compound & symmetry & theory & spin canting angle [degrees] & weak FM moment per magnetic site [μ_B] \\
\hline
lanthanum ferrite perovskite & Pnma, #62 & r²SCAN+U with spin-orbit coupling & 0.42 & 0.034 \\